{"formula": "AlHf₃B₈", "sg": "P6/mmm", "xc": "r2SCAN, for its lowest face", "specific surface energy [J/m2]": 1.36, "work function [eV]": 4.68}
{"formula": "Al₂Nb", "sg": "P6₃/mmc", "case": "(0001) slab", "xc": "r2SCAN", "surface formation energy [J/m2]": 1.64}